[BEEF-vdW on rev-vdW-DF2 geometries] bare Ag(111) surface, ordered monolayer of the phosphonic acid C6H6F9O3P (R-PO(OH)2 → RPO3H* + ½ H2, R = 1H,1H,2H,2H-perfluorohexyl), coverage 3.47 molecules nm⁻², 1 per surface cell (remark: not checked against measurements): reaction energy per molecule relative to the uncoated surface and gas-phase molecules (negative = favorable) = -1.19 eV, substrate workfunction (WF) before SAM deposition = 4.68 eV
[G0W0@ωB97X-D3(BJ)//ωB97X-D3(BJ)] gaseous AlBr3(NHMe2), name: tribromo(dimethylamine)aluminium: EB of occupied level 1 (numbered from the HOMO, degenerate levels grouped) = 10.1 eV
[PBEsol] Sr-doped tetragonal (P42/nmc) Hf0.5Zr0.5O2 with Sr on 6.25% of cation sites and compensating vacancies on 3.12% of O sites, epitaxial constraint: polar phase (001), biaxial strain +2%, orientation of lowest energy for this phase, 1 SQS, Hf15Zr15Sr2O62 (remark: the same calculation in r2SCAN+rVV10 missed its lab check; the tetragonal cell is distorted, and is tetragonal only on average): mean static dielectric constant at fixed strain = 32.8, ε⊥ at constant strain (4-fold axis in-plane) = 38.5, smallest principal component of the clamped static dielectric tensor = 25.3, intermediate principal value of the clamped static dielectric tensor = 32.6, ε_max^S (static, largest principal value) = 40.6
[r2SCAN+rVV10] α-cristobalite SiO2(101) with 4.9 single silanols per nm², band of the O-H stretch of weakly hydrogen-bonded OH bonded to Si (the higher in wavenumber of 2 such; one mode per cell) at the reacting site after the step Zn-O-H* + HfCl4 → Zn-O-HfCl3* + HCl (earlier: ZnMe2 binds at O-H and loses Me as CH4, then H2O replaces the grafted group's Me with OH, releasing CH4), 1.6 nm² cell (remark: such values missed their lab check in r2SCAN+rVV10; the product may have lower forms): ν̃_harm = 3790 cm^-1, ω_harm (D in place of H) = 2761 cm^-1